We ran r²SCAN on HSE06 geometries on the Ag_Ga defect in InGaZnO4 [P2/m] (Ga and Zn ordered in rows, charge +1, spin 1/2, about Cs symmetry, nucleus: Zn with 4 O at 1.95 to 1.99 Å, 1.99 Å from the atom with the most spin, mean of 2 alike) and found that its quadrupole coupling eQVzz/h of ⁶⁷Zn is 9.80 MHz and its net spin on the atom (in its Voronoi cell) is 0.020 electrons. We ran HSE06 on N on O's site next to a vacancy of O in wurtzite ZnO [P63mc] (charge 0, spin 1/2, about Cs symmetry, nucleus: Zn with 3 O at 1.94 to 1.95 Å, with the most spin, mean of 2 alike) (remark: this charge is never the stable one) and found that its quadrupole coupling eQVzz/h of ⁶⁷Zn is 38.3 MHz, its field-gradient asymmetry η is 0.07, its net spin on the atom (in its Voronoi cell) is 0.186 electrons, its net s spin on the atom (in its PAW sphere) is 0.025 electrons, its net p spin on the atom (in its PAW sphere) is 0.031 electrons and its net d spin on the atom (in its PAW sphere) is 0.005 electrons. When the Zn_Si-Zn_Si complex in Si (charge 0, spin 1, about D3d symmetry, nucleus: Zn with 3 Si at 2.38 Å and 1 Zn at 2.80 Å, part of the defect, 2.38 Å from the atom with the most spin, mean of 2 alike) is calculated with PBEsol on HSE06 geometries (remark: the ground state is unsure; probably depends on the cell's size), the quadrupole coupling eQVzz/h of ⁶⁷Zn is 50.4 MHz and the net spin on the atom (in its Voronoi cell) is 0.094 electrons.